PBEsol+DMFT gives MnBeSeTe [P3m1] a largest lasting moment of a d shell in the paramagnet of 4.511 μB and a largest instantaneous moment of a d shell of 4.553 μB.
SCAN gives TlZn2I5 [C2] (on the lattice of CsZn2I5) a mean electron mass of 0.95 m_e.
vdW-DF-cx predicts that TaMnSe5 [P2_1/m] (spins alternating (010) planes) has a net moment of 0.00 μB/atom.
HSEsol predicts that NbMoTi4Si2C8 [Pm] has a theoretical band gap of 0.00 eV.
r2SCAN predicts that SrCu [Pm-3m] has a density of states within about 0.2 eV of the Fermi level of 0.761 states/eV per atom, a mean Fermi velocity of 6.173 10⁵ m/s, a shear modulus (Hill average) of 17.29 GPa, a Young's modulus (Hill average) of 44.02 GPa, an energy relative to the P63/mmc structure of 179.9 meV/atom and a Poisson's ratio (Hill average) of 0.273.
HSE06 gives Pt5Li [P4/mmm] a bulk modulus of 136 GPa.
r2SCAN+rVV10 gives Nb4Al3 [I4/mmm] a density of states within about 0.2 eV of the Fermi level of 0.852 states/eV per atom.
BEEF-vdW gives ZnGaSnBi3 [Imm2] an energy of formation of 0.06 eV/atom.
PET-OMat-S (machine-learned potential) predicts that CsRbCu2SbP [P-3m1] has a volume of 29.7 Å³/atom.
HSE06@PBE predicts that ordered WSe0.25Te1.75 [Pm] (+2.4% uniaxial strain along [100], other dimensions held) has a theoretical band gap of 1.06 eV.
EAM (force field) gives Pt2Pd2Co5 [C2/m] a volume of 12.8 Å³/atom.
LDA (VWN) gives In4Ga2Te3Se3 [P3m1] a theoretical smallest direct gap of 0.172 eV.